DFT results

1. Ca₂Rh₄InGa₃ [C222, no. 21], substitutional La on the Ca site (LaCa), 1 out of 6: mBEEF electronic density of states near the Fermi level (within about 0.4 eV) 0.405 states/eV per atom
2. TaCo₆Al₅ [Cmmm, no. 65], neutral Al vacancy defect (VAl) (site 3 of 3), supercell size: 36 atoms: GAM electronic density of states near the Fermi level (within about 0.4 eV) 0.583 states/eV per atom, spin polarisation near the Fermi level 15.25 %, total magnetic moment per cell 3.5 μ_B, maximum local spin moment 0.537 μ_B
3. SrCa₂Zn₉ [C2/m, no. 12]: rMS-RPBEl electronic density of states near the Fermi level (within about 0.4 eV) 0.409 states/eV per atom
4. YTaAl [P4/nmm, no. 129], neutral Y vacancy defect (VY), supercell size: 24 atoms: DFT-r2SCAN electronic density of states near the Fermi level (within about 0.4 eV) 0.813 states/eV per atom